Calculations on Li2Ir2Zn3Ga [Pn-3m] with r²SCAN yield a bulk modulus B0 of 136 GPa.